DFT results

crystal  symmetry  functional  modulus of the Np atomic spin moment with SO coupling [Bohr magnetons]  total spin moment M_spin with spin–orbit coupling (SOC) [μB per formula unit]
TlNpGeSe3  P21/m, no. 11  r²SCAN+rVV10  3.54  3.85